Calculated properties

## ReSSe (P-3m1)
PBE+D3(BJ) results
formation energy from the elements: -0.27 eV per atom

## LuCaKH6 (P-6m2)
DFT-r2SCAN results
formation energy from the elements: -0.45 eV per atom

## PdIrGe (P63/mmc)
DFT-PBEsol results
formation energy from the elements: -0.12 eV per atom

## ordered TlGaS0.5Se1.5 (P3m1)
PBE+D3(BJ) results
formation energy from the elements: -0.33 eV per atom

## SnVTe4 (P3m1), spins ferromagnetic
DFT-r2SCAN results
remark: doubtful: it includes the strain energy of another functional's geometry
formation energy from the elements: -0.22 eV per atom

## HfC (P3m1)
PET-OMat-S (machine-learned potential) results
formation energy from the elements: -0.01 eV per atom
expt.: HfC (cubic face-centered, Fm-3m): formation enthalpy = -1.19 eV/atom

## TaRuPb2O6 (Pmm2)
LAK results
remark: doubtful: it includes the strain energy of another functional's geometry
formation energy from the elements: -1.95 eV per atom

## Al3GaP4 (P-43m)
PET-OMat-S (machine-learned potential) results
formation energy from the elements: -0.58 eV per atom